formula	symmetry	case	method	result
hexagonal Ge3Si3N8	P-6	boron atom occupying a silicon lattice site, 1 in every 6 substituted	DFT (PBE)	lattice constant a 7.832 Å; lattice constant c 2.986 Å; mean distance from the doped site to its 4 nearest neighbours 1.624 Å; change in volume per atom -2.322 %
InGaTe2	P2/m	-	DFT (PBE)	lattice constant a 7.411 Å; lattice constant b 4.406 Å; lattice constant c 10.51 Å; density 6.387 g/cm³; mean distance to the nearest neighbour 3.001 Å; β of the conventional cell 90.49 °
tetragonal Hf4Ti2SiGeO16	P-4m2	-	DFT (PBEsol)	lattice constant a 6.688 Å; lattice constant c 6.228 Å
monoclinic CaCd2C3N6	C2/m	oxygen atom occupying a nitrogen lattice site (site 1 of 2), 8.33% O substitution	r2SCAN meta-GGA	lattice constant a 6.243 Å; lattice constant b 10.99 Å; lattice constant c 5.384 Å; mean distance from the doped site to its nearest neighbour 1.218 Å; change in volume per atom 2.963 %